Computed values

Q: What does r2SCAN+rVV10 give for C12H12CdCl2N4 (space group P-1)?
A: The mean net atomic charge of Cd from Bader analysis is 1.22 e, the mean net atomic charge of C from Bader analysis is 0.23 e, the mean net atomic charge of N from Bader analysis is -1.08 e, the mean net atomic charge of H from Bader analysis is 0.14 e and the mean net atomic charge of Cl from Bader analysis is -0.69 e.

Q: What does r2SCAN+rVV10 give for Ba2PtGa (space group R3m)?
A: The mean net atomic charge of Ba from Bader analysis is 0.85 e, the mean net atomic charge of Pt from Bader analysis is -1.54 e and the mean net atomic charge of Ga from Bader analysis is -0.17 e.

Task: estimate the DFT-r2SCAN result for Co8Ni3 (space group C2/m).
Answer: mean net atomic charge of Co from Bader analysis 0.07 e and mean net atomic charge of Ni from Bader analysis -0.19 e

Q: What does DFT-r2SCAN give for FePd4Cu3 (space group C2/m)?
A: The mean net atomic charge of Fe from Bader analysis is 0.67 e, the mean net atomic charge of Pd from Bader analysis is -0.29 e and the mean net atomic charge of Cu from Bader analysis is 0.16 e.

Q: What does r2SCAN+rVV10 give for Rb2HgHfI6 (space group R-3)?
A: The mean net atomic charge of Rb from Bader analysis is 0.86 e, the mean net atomic charge of Hg from Bader analysis is -0.06 e, the mean net atomic charge of Hf from Bader analysis is 2.09 e and the mean net atomic charge of I from Bader analysis is -0.62 e.

Task: estimate the DFT-r2SCAN result for Zr2ZnAl (space group Cmmm).
Answer: mean net atomic charge of Zr from Bader analysis 0.88 e, mean net atomic charge of Zn from Bader analysis -0.93 e and mean net atomic charge of Al from Bader analysis -0.84 e

Task: estimate the r2SCAN+U result for PbCu2F6 (space group C2/m).
Answer: mean net atomic charge of Pb from Bader analysis 1.67 e, mean net atomic charge of Cu from Bader analysis 1.43 e and mean net atomic charge of F from Bader analysis -0.76 e

Task: estimate the DFT-r2SCAN result for ordered AgIn0.5Ga0.5S2 (space group I-4).
Answer: mean net atomic charge of Ag from Bader analysis 0.44 e, mean net atomic charge of In from Bader analysis 1.35 e, mean net atomic charge of Ga from Bader analysis 1.33 e and mean net atomic charge of S from Bader analysis -0.89 e

Task: estimate the r2SCAN+rVV10 result for C6H7N3 (space group P21/c).
Answer: mean net atomic charge of C from Bader analysis 0.56 e, mean net atomic charge of H from Bader analysis 0.08 e and mean net atomic charge of N from Bader analysis -1.31 e

Q: What does DFT-r2SCAN give for Ca4Pt2Zn3 (space group C2/m)?
A: The mean net atomic charge of Ca from Bader analysis is 1.28 e, the mean net atomic charge of Pt from Bader analysis is -1.80 e and the mean net atomic charge of Zn from Bader analysis is -0.51 e.

Task: estimate the DFT-r2SCAN result for CaLaGe3 (space group Cmcm).
Answer: mean net atomic charge of Ca from Bader analysis 1.35 e, mean net atomic charge of La from Bader analysis 1.47 e and mean net atomic charge of Ge from Bader analysis -0.94 e

Task: estimate the r2SCAN+rVV10 result for C32H30Ag2N4O8 (space group P-1).
Answer: mean net atomic charge of Ag from Bader analysis 0.64 e, mean net atomic charge of C from Bader analysis 0.22 e, mean net atomic charge of O from Bader analysis -1.27 e, mean net atomic charge of N from Bader analysis -1.30 e and mean net atomic charge of H from Bader analysis 0.24 e

Task: estimate the DFT-r2SCAN result for Y2Mn17C2 (space group P1).
Answer: mean net atomic charge of Y from Bader analysis 1.72 e, mean net atomic charge of Mn from Bader analysis -0.01 e and mean net atomic charge of C from Bader analysis -1.65 e

Q: What does DFT-r2SCAN give for MoNiGa (space group Imma)?
A: The mean net atomic charge of Mo from Bader analysis is 0.44 e, the mean net atomic charge of Ni from Bader analysis is -0.46 e and the mean net atomic charge of Ga from Bader analysis is 0.02 e.

Task: estimate the DFT-r2SCAN result for ordered LaOBr0.25Cl0.75 (space group P4mm).
Answer: mean net atomic charge of La from Bader analysis 2.12 e, mean net atomic charge of O from Bader analysis -1.34 e, mean net atomic charge of Br from Bader analysis -0.75 e and mean net atomic charge of Cl from Bader analysis -0.79 e

Task: estimate the DFT-r2SCAN result for Nb2Pd6Pt (space group C2/m).
Answer: mean net atomic charge of Nb from Bader analysis 1.47 e, mean net atomic charge of Pd from Bader analysis -0.36 e and mean net atomic charge of Pt from Bader analysis -0.77 e